When Mo3Ti2 [C2/m] is calculated with r²SCAN, the density of states within about 0.2 eV of the Fermi level is 0.989 states/eV per atom.
When NiPd3Ti2Ge3 [Amm2] ((001) biaxial strain, ε = +1.5%) is calculated with PBEsol, the density of states within about 0.2 eV of the Fermi level is 0.971 states/eV per atom, the energy relative to the unstrained cell is 4.499 meV/atom and the mean in-plane stress, positive in tension is 3.429 GPa.
When Nb6TaZr [Amm2] is calculated with HISS, the density of states within about 0.2 eV of the Fermi level is 0.986 states/eV per atom.
When Ni4Au5 [C2/m] (at the lattice parameters of Pt5Ni4) is calculated with PBEsol, the density of states within about 0.2 eV of the Fermi level is 1.222 states/eV per atom and the largest spin moment on one atom is 0.176 μB.
We ran PBEsol on PdSn4 [Ccce] and found that its density of states within about 0.2 eV of the Fermi level is 0.332 states/eV per atom.
When SnAgPd [P4/nmm] is calculated with HSE06, the density of states within about 0.2 eV of the Fermi level is 0.304 states/eV per atom.
When In2Ca3Ge4 [C2/m] is calculated with WC, the density of states within about 0.2 eV of the Fermi level is 0.234 states/eV per atom.
When BiSb2Te4 [R-3m] is calculated with r2SCAN+rVV10 (remark: doubtful), the density of states within about 0.2 eV of the Fermi level is 0.509 states/eV per atom.
We ran rev-vdW-DF2 on orthorhombic copper metagermanate [Pmma] (shear strain of +4.5% between the [001] and [100] directions) and found that its density of states within about 0.2 eV of the Fermi level is 0.251 states/eV per atom, its spin polarisation near the Fermi level is -43.54 %, its largest spin moment on one atom is 0.594 μB, its energy relative to the unstrained cell is 1.800 meV/atom and its shear stress is 1.042 GPa.
We ran SOGGA11 on RbTlRuF6 [F-43m] (on the lattice of KTlRuF6) (remark: doubtful: the average over energy may be far from the value at the Fermi level itself, and can even change the other way) and found that its density of states within about 0.2 eV of the Fermi level is 0.899 states/eV per atom.
We ran rSCAN on Hg2ZnSe3 [P-3m1] and found that its density of states within about 0.2 eV of the Fermi level is 0.414 states/eV per atom.
We ran r²SCAN on HfTiCoIn [P4mm] (+1% uniaxial strain along [110]) and found that its density of states within about 0.2 eV of the Fermi level is 0.821 states/eV per atom, its mean Fermi velocity is 2.500 10⁵ m/s, its spin polarisation near the Fermi level is 13.15 % and its largest spin moment on one atom is 1.290 μB.
When MoNbTe4 [Amm2] (uniaxial strain ∥ [100]: +1.6%, transverse dimensions constant) is calculated with r2SCAN+rVV10, the density of states within about 0.2 eV of the Fermi level is 0.527 states/eV per atom, the energy relative to the unstrained cell is 2.288 meV/atom and the uniaxial stress, positive in tension is 1.834 GPa.
When GaRu2Sc3 [P4/mmm] ((001) biaxial strain, ε = +1%) is calculated with PBEsol, the density of states within about 0.2 eV of the Fermi level is 0.500 states/eV per atom, the energy relative to the unstrained cell is 2.390 meV/atom and the mean in-plane stress, positive in tension is 1.986 GPa.
We ran PBEsol on CoPd4Zn [P4/mmm] (at 6 GPa) and found that its density of states within about 0.2 eV of the Fermi level is 0.748 states/eV per atom, its spin polarisation near the Fermi level is -52.43 %, its largest spin moment on one atom is 2.005 μB, its magnetocrystalline anisotropy (positive for an easy axis) is -0.061 meV/atom, its magnetocrystalline anisotropy per volume (positive for an easy axis) is -0.743 MJ/m³ and its orbital moment of the most magnetic element is 0.099 μB.
When RuCoAs2 [P2_1/m] (at the lattice parameters of CoRuP2) is calculated with r²SCAN, the density of states within about 0.2 eV of the Fermi level is 0.302 states/eV per atom.
We ran PBEsol on Ta2Sn3Zr3N2 [Fmmm] and found that its density of states within about 0.2 eV of the Fermi level is 0.560 states/eV per atom, its shear modulus (Hill average) is 63.28 GPa, its Young's modulus (Hill average) is 164.8 GPa, its Poisson's ratio (Hill average) is 0.303, its longitudinal speed of sound in a polycrystal is 4.869 km/s and its transverse speed of sound in a polycrystal is 2.591 km/s.
We ran PBEsol on CsCl-type InRh (+3% biaxial strain in (001), no Poisson relaxation) and found that its density of states within about 0.2 eV of the Fermi level is 0.564 states/eV per atom, its mean Fermi velocity is 3.972 10⁵ m/s, its energy relative to the unstrained cell is 28.05 meV/atom and its mean in-plane stress, positive in tension is 9.119 GPa.
When VNi4Si3 [Cmm2] is calculated with HSE06, the density of states within about 0.2 eV of the Fermi level is 0.368 states/eV per atom.
We ran r²SCAN on V2Al5Fe [Cmmm] (at 5 GPa) and found that its density of states within about 0.2 eV of the Fermi level is 0.290 states/eV per atom, its spin polarisation near the Fermi level is -73.85 % and its largest spin moment on one atom is 2.815 μB.
We ran OFR2 on Sn3Si2C3 [Fmm2] and found that its density of states within about 0.2 eV of the Fermi level is 0.552 states/eV per atom.
When BiNiNO [P4/nmm] (at a pressure of 6 GPa) is calculated with HSE06, the density of states within about 0.2 eV of the Fermi level is 0.113 states/eV per atom.
We ran r²SCAN on GaNaSi [P4/nmm] (remark: doubtful) and found that its density of states within about 0.2 eV of the Fermi level is 0.127 states/eV per atom.
We ran HSEsol on PdAu5Ag4 [P2/m] and found that its density of states within about 0.2 eV of the Fermi level is 0.225 states/eV per atom.
We ran PBEsol on CoTaVSi2 [I-4m2] (at the lattice parameters of ZrTaCoSi2) and found that its density of states within about 0.2 eV of the Fermi level is 0.910 states/eV per atom, its spin polarisation near the Fermi level is 44.63 % and its largest spin moment on one atom is 1.911 μB.
We ran HSE06 on Ca2MgHgBi4 [I-4m2] (remark: doubtful: the k-mesh, or the interpolation on it, may be too coarse) and found that its density of states within about 0.2 eV of the Fermi level is 0.075 states/eV per atom.
When indium monobismuthide (InBi) [P-6m2] (uniaxial [0001] strain of +1%) is calculated with PBEsol (remark: doubtful: the k-mesh, or the interpolation on it, may be too coarse), the density of states within about 0.2 eV of the Fermi level is 0.535 states/eV per atom.
When Ga2Pd2PtLa [Cmmm] ((010) biaxial strain, ε = -1.2%) is calculated with mBEEF, the density of states within about 0.2 eV of the Fermi level is 0.445 states/eV per atom.
When NiMo2 [I4/mcm] is calculated with WC, the density of states within about 0.2 eV of the Fermi level is 1.053 states/eV per atom.
We ran r²SCAN on PdIrRu4Ge2 [P-4m2] (at the lattice parameters of Fe4IrPdGe2) and found that its density of states within about 0.2 eV of the Fermi level is 0.568 states/eV per atom.
We ran PBEsol on CuCo [Pm-3m] and found that its density of states within about 0.2 eV of the Fermi level is 0.857 states/eV per atom, its mean Fermi velocity is 3.309 10⁵ m/s, its spin polarisation near the Fermi level is -66.97 %, its elastic constant C11 is 196.7 GPa, its elastic constant C12 is 200.6 GPa and its elastic constant C44 is 170.8 GPa.
When La2O2Cl5 [Cmmm] is calculated with r²SCAN, the density of states within about 0.2 eV of the Fermi level is 0.247 states/eV per atom.